First-principles data

Within DFT (PBEsol), Co3Ga in #225 is found to have a net magnetic moment μ of 0.98 Bohr magnetons per atom.
Al4Co2Fe in #139 was studied in PBEsol+SOC, where its net magnetic moment μ equals 0.03 Bohr magnetons per atom.
Fe2Co3Zn in P-3m1 was studied in DFT (PBEsol), where its net magnetic moment μ equals 1.53 Bohr magnetons per atom.
BaF6NaV in #149 (+0.5% equibiaxial strain in (0001)) was studied in r2SCAN meta-GGA, where its net magnetic moment μ equals 0.22 Bohr magnetons per atom.
Within r2SCAN meta-GGA, CrPd6W in #25 (lattice fixed to that of WCrNi6) is found to have a net magnetic moment μ of 0.00 Bohr magnetons per atom.
Within SCAN+rVV10, Pu4SeS3 in Pm-3m (+2.4% biaxial strain in the (001) plane, other dimensions held) is found to have a net magnetic moment μ of 2.91 Bohr magnetons per atom.
V2CrS4Se2 in P3m1 (+1.5% biaxial strain in the (0001) plane) was studied in r²SCAN+rVV10, where its net magnetic moment μ equals 0.43 Bohr magnetons per atom.
Within SCAN, IrCoAl2 in P4/mmm (+1% biaxial strain in the (001) plane) is found to have a net magnetic moment μ of 0.11 Bohr magnetons per atom.
Within HSE06 hybrid DFT, O4TiV in #31 is found to have a net magnetic moment μ of 0.17 Bohr magnetons per atom.
V2TaNbO8 in Cmm2 (spins ferromagnetic) was studied in DFT (PBEsol), where its net magnetic moment μ equals 0.33 Bohr magnetons per atom.
Within r2SCAN meta-GGA, Fe4MnPt3 in #12 is found to have a net magnetic moment μ of 2.15 Bohr magnetons per atom.
Co3Ga2Mn in #164 (uniaxial strain ε = +2.4% along [1-100]) was studied in DFT (PBEsol), where its net magnetic moment μ equals 0.73 Bohr magnetons per atom.
BIr3Sm in #221 (-0.75% equibiaxial strain in (001)) was studied in r2SCAN meta-GGA, where its net magnetic moment μ equals 0.99 Bohr magnetons per atom.
Within vdW-DF-C09, HfVPt2S8 in P2/m is found to have a net magnetic moment μ of 0.09 Bohr magnetons per atom.
Within vdW-DF2, Ba5V5O14 in P-3m1 (+1.5% biaxial strain in the (0001) plane) is found to have a net magnetic moment μ of 0.21 Bohr magnetons per atom.
DyMoO4 in #141 was studied in DFT (PBEsol), where its net magnetic moment μ equals 0.68 Bohr magnetons per atom.
Within DFT (PBEsol), Fe7Pt in #139 is found to have a net magnetic moment μ of 2.30 Bohr magnetons per atom.
Mn3SiTe4 in #121 was studied in DFT (PBEsol) (remark: not the ground state), where its net magnetic moment μ equals 1.63 Bohr magnetons per atom.
AuGd3In3Pt2 in #189 was studied in PBEsol+SOC, where its net magnetic moment μ equals 2.35 Bohr magnetons per atom.
S2Se6V3W in #156 was studied in DFT-LDA, where its net magnetic moment μ equals 0.13 Bohr magnetons per atom.
Co4MoNbNi2 in #65 was studied in DFT (PBEsol), where its net magnetic moment μ equals 0.05 Bohr magnetons per atom.
Mn2Ni5Sb in #139 was studied in OFR2, where its net magnetic moment μ equals 0.00 Bohr magnetons per atom.
Within DFT-LDA, AsCrS4 in #12 (initially C2/m, polymorph 1) is found to have a net magnetic moment μ of 0.50 Bohr magnetons per atom.
Within HISS, Cr3Cu2S8Ta in #166 (all spins aligned parallel) is found to have a net magnetic moment μ of 0.64 Bohr magnetons per atom.